Computed values

Crystal & Symmetry & Case & Functional & Remark & Result \\
\hline
Pd5AgZn4 & P4/mmm & neutral Zn vacancy (site 2 of 2), 40-atom cell & vdW-DF2 & - & density of states within about 0.4 eV of the Fermi energy 0.266 states/eV per atom \\
nickel(II) pyrophosphate (Ni2P2O7) & C2/m, no. 12 & neutral O vacancy defect (site 2 of 3), 33-atom host supercell & N12 & not the ground state & calculated widest gap in the density of states around E_F 0.465 eV; calculated energy gap between occupied and unoccupied states 0.465 eV \\